DFT results

We ran r²SCAN on orthorhombic V5WMo6 [Immm] and found that its V/N is 14.6 Å3/atom.

We ran r²SCAN+rVV10 on orthorhombic CsRbPtSe2 [Imm2] and found that its V/N is 30.3 Å3/atom.

We ran r²SCAN on monoclinic Rb2CmO3 [C2/m] and found that its V/N is 18.9 Å3/atom.

We ran r²SCAN+rVV10 on CsKCd2P2 [P-3m1] and found that its V/N is 29.5 Å3/atom.

When CrTe2 [C2/m] is calculated with r²SCAN+rVV10, the V/N is 25.9 Å3/atom.

When monoclinic TlHgBr2F [P21/m] is calculated with r²SCAN+rVV10, the V/N is 28.1 Å3/atom.

We ran r²SCAN+rVV10 on triclinic C18H36F6N4NiO6S4 [P-1] and found that its V/N is 8.8 Å3/atom.

When tetragonal Fr2EuH4 [I4/mmm] is calculated with r²SCAN+rVV10, the V/N is 25.3 Å3/atom.